SrIn2O4 (Pnma), gap: HSE06 by the Bethe-Salpeter equation (on r²SCAN's bands, from HSE06's gap) -> photon energy of the first bright exciton (counted from HSE06's gap) 3.54 eV
Ge3O12Sc2Sr3 (Ia-3d), gap: HSE06 by the Bethe-Salpeter equation (on r²SCAN's bands, from HSE06's gap) -> photon energy of the first bright exciton (counted from HSE06's gap) 4.74 eV